Zr2TiSnS6Se2 (Cm); PET-OMAD-S (machine-learned potential) (remark: doubtful: it includes the strain energy of another functional's geometry); enthalpy of mixing ΔH_mix from the P3m1 end members ZrTiS₃Se and ZrSnS₃Se: 19.98 meV atom⁻¹